{"compound": "GeVF4", "space_group": "Pmn21", "method": "r²SCAN+U", "avg. Bader vol. (Ge) [Å³]": 16.6, "avg. Bader vol. (V) [Å³]": 11.3, "avg. Bader vol. (F) [Å³]": 13.7}
{"compound": "CuPdLa2", "space_group": "P21/m", "method": "DFT-r2SCAN", "avg. Bader vol. (La) [Å³]": 24.9, "avg. Bader vol. (Pd) [Å³]": 28.4, "avg. Bader vol. (Cu) [Å³]": 23.7}